Computed values

Q: What does PET-OMAD-S (machine-learned potential) give for orthorhombic Li2TaNbO6 (Amm2) (+1.5% biaxial strain in the (100) plane)?
A: The strain energy Es is 2.023 meV per atom and the mean biaxial stress (tension positive) is 1.542 GPa.